r²SCAN+rVV10 run on Ta(110) on In2O3(110) (bixbyite structure) finished: interface spacing = 1.22 Å
r²SCAN+rVV10 run on NaTaO3(001) with a Ni(111) overlayer finished: interface spacing = 1.56 Å
r²SCAN+rVV10 run on Al3Sc(111) on ZnF2(110) (rutile structure) finished: interface spacing = 1.52 Å
r²SCAN+rVV10 run on KBr(110) with a RuAl(110) overlayer finished: interface spacing = 2.74 Å
r²SCAN+rVV10 run on BeO(10−10) with a Cr(110) overlayer finished: interface spacing = 2.03 Å
r²SCAN+rVV10 run on In(101) on CdF2(110) (fluorite structure) finished: interface spacing = 2.39 Å
r²SCAN+rVV10 run on NaTaO3(010) with a W(110) overlayer finished: interface spacing = 2.30 Å
r²SCAN+rVV10 run on TeO2(100) with a Cu3Au(111) overlayer finished: interface spacing = 2.06 Å
r²SCAN+rVV10 run on LaAlO3(11−20) with a RuAl(110) overlayer finished: interface spacing = 1.61 Å
r²SCAN+rVV10 run on Au(111) on Sr2TiO4(001) (K2NiF4 structure) finished: interface spacing = 2.59 Å
r²SCAN+rVV10 run on MgO(001) with a Ni(111) overlayer finished: interface spacing = 2.41 Å
r²SCAN+rVV10 run on Li2CO3(001) with a Rh(111) overlayer finished: interface spacing = 2.47 Å